With PBEsol, we obtain for Au1 La1 S2 in R-3m a theoretical smallest direct gap of 2.430 eV.
Calculations on SrSn4SeS4 in Imm2 with HSE06 (remark: doubtful: it includes the strain energy of another functional's geometry) yield an energy of mixing from SrSn4Se5 and SrSn4S5 in the Immm structure of -2.428 meV/atom.
Calculations on In1 N1 Sc2 in P63/mmc (in the unit cell of Y2InN) with HSE06 yield a density of states within about 0.2 eV of the Fermi level of 0.536 states/eV per atom.
Calculations on AgF in P63/mmc (+2.4% biaxial strain in the (0001) plane) with r2SCAN yield a lowest optical phonon at the zone centre (negative if imaginary) of 65.31 cm⁻¹.
Calculations on Ca1 Mg7 O8 in P3m1 with PBEsol yield a formation energy of -2.7 eV/atom.
With PET-OMat-S (machine-learned potential), we obtain for As1 Ca1 Ge1 Ru2 in I4mm a lowest optical phonon at the zone centre (negative if imaginary) of 133.5 cm⁻¹.
Calculations on Ge3 Hf1 N8 Si2 in C2/m with r2SCAN yield a density of 6.710 g/cm³, a mean distance to the nearest neighbour of 1.908 Å, a lattice constant a of 10.03 Å, a lattice constant b of 5.811 Å, a lattice constant c of 5.846 Å and a β of the conventional cell of 124.9 °.
With r2SCAN, we obtain for Zr2Al in I4/mcm (+4.5% uniaxial strain along [100], other dimensions held) a density of states within about 0.2 eV of the Fermi level of 1.132 states/eV per atom, an energy relative to the unstrained cell of 18.39 meV/atom and a uniaxial stress, positive in tension of 6.136 GPa.
With PBEsol, we obtain for β-TaNO ((010) biaxial strain, ε = -0.8%) an energy relative to the unstrained cell of 2.143 meV/atom and a mean in-plane stress, positive in tension of -4.073 GPa.
Calculations on Ga1 Mg1 Ni1 in Amm2 with HSE06 yield a theoretical band gap of 0.0 eV.
With r2SCAN, we obtain for Ca1 N1 Zn1 in P42/mmc (remark: doubtful: two programs disagree under PBEsol) a resistivity times mean free path, ρλ (along c) of 43.72 10⁻¹⁶ Ω m².
Calculations on Ba1 Ge2 Rh2 in I4/mmm with BEEF-vdW yield a volume of 22 Å³/atom.
Calculations on Ag2 Mg1 S4 Si1 in I-4 with PBEsol yield an elastic Debye temperature of 259.5 K.
Calculations on Hf3 Pt2 S1 Se9 in P3m1 (+1% strain applied along the [1-100] axis) with rVV10 yield a lowest optical phonon at the zone centre (negative if imaginary) of 12.76 cm⁻¹.
With r2SCAN+SOC, we obtain for Ge1 Ni3 in P63/mmc a density of states within about 0.2 eV of the Fermi level of 0.644 states/eV per atom.
Calculations on Ge1 Si2 in P-3m1 ((0001) biaxial strain, ε = +1.5%) with PET-OMat-S (machine-learned potential) yield an energy relative to the unstrained cell of 5.428 meV/atom and a mean in-plane stress, positive in tension of 2.659 GPa.
With MACE-MPA-0 (machine-learned potential), we obtain for Fe1 O1 Pd1 Te1 in P4/nmm (-1.5% strain applied along the [110] axis) (remark: doubtful: this method may have relaxed the cell to another structure than the given one) a volume of 17 Å³/atom.
Calculations on Al2 As1 Bi1 in R3m with r2SCAN yield a volume of 27 Å³/atom.
With LDA, we obtain for Ga1 In3 P2 Sb2 in C2/m a density of states within about 0.2 eV of the Fermi level of 0.450 states/eV per atom.
With HSE06, we obtain for Li3 Lu2 Pb3 Pt3 Sc1 in Imm2 a theoretical band gap of 0.5 eV.
Calculations on Co1 Mn1 Ni3 in Cm with PBEsol yield an energy of mixing from MnNi4 and MnCo4 in the I4/m structure of 15.78 meV/atom, a Poisson's ratio (Hill average) of 0.278, a longitudinal speed of sound in a polycrystal of 6.008 km/s, a transverse speed of sound in a polycrystal of 3.329 km/s and an elastic Debye temperature of 500.5 K.
Calculations on CdBi4Sb4Se in R3m with HSE06 yield a volume of 42 Å³/atom.
With PET-OMat-S (machine-learned potential), we obtain for Be2 Mg1 S3 Se1 Zn1 in Cm a formation energy of -1.0 eV/atom.
Calculations on Mg1 S3 Zn2 in P31m with AM05 yield a volume of 20 Å³/atom.
Calculations on Ag1 Ca1 Ga1 Zn1 in F-43m (in the unit cell of CaMgAgGa) with HSE06 yield a density of states within about 0.2 eV of the Fermi level of 0.363 states/eV per atom and a mean Fermi velocity of 8.749 10⁵ m/s.
Calculations on cubic GaSb ((001) biaxial strain, ε = -1%) with r2SCAN yield a volume of 28 Å³/atom.
Calculations on N1 Nb2 Ta1 in C2/m with r2SCAN+rVV10 yield a density of states within about 0.2 eV of the Fermi level of 0.495 states/eV per atom and a mean Fermi velocity of 4.230 10⁵ m/s.
Calculations on Ba1 Ca2 P2 in P-3m1 (-1.5% strain applied along the [11-20] axis) with PBEsol yield a lowest optical phonon at the zone centre (negative if imaginary) of 80.03 cm⁻¹, a mean electronic relative permittivity of 7.059 and a long-wavelength refractive index (mean over directions) of 2.657.
With PBEsol, we obtain for Ag1 Ga1 Ti6 in P-6m2 (remark: doubtful: the average over energy may be far from the value at the Fermi level itself, and can even change the other way) a density of states within about 0.2 eV of the Fermi level of 1.456 states/eV per atom.
Calculations on Hf1 Lu4 N6 Zr1 in C2/m with PBEsol yield a longitudinal speed of sound in a polycrystal of 6.132 km/s, a transverse speed of sound in a polycrystal of 3.789 km/s and an elastic Debye temperature of 537.3 K.
With HSE06, we obtain for ScTiP2 in R-3m (at 20 GPa) a density of states within about 0.2 eV of the Fermi level of 0.362 states/eV per atom and a mean Fermi velocity of 6.153 10⁵ m/s.
Calculations on Hg6 S5 Se1 in P31m with r2SCAN (remark: without LO-TO splitting) yield a highest zone-center phonon of 276 cm-1.